Computed values

With PET-OMat-S (machine-learned potential), we obtain for monoclinic C3Re2V2 (C2/m) a heat of formation of -0.1 eV per atom.
Calculations on Pb2HgZnS4 (R3m) with DFT-PBEsol yield a heat of formation of -0.4 eV per atom.